1. a-Al2O3 (7.2 OH/nm²), reaction Mo(C6H6)2 → Mo(C6H6)* + C6H6 at a full inhibitor layer of bis(dimethylamino)dimethylsilane (bound by SiMe2(NMe2)2 + H* → SiC4H12N* + C2H7N; 1.8 per nm²), 1.11 nm² cell, gas at 10 Pa: transition-state theory on r2SCAN+rVV10 (remark: not checked against measurements; from a constrained structure, not a true saddle; one patch of a glass that a learned potential made; the slab has a lower form; with estimated vibrations) log10 of the first-order pre-exponential factor for reaction of the adsorbed species in s⁻¹ at 250 °C 13.5, log10 of the first-order rate constant for reaction of the adsorbed species, in s⁻¹, at 250 °C -2.2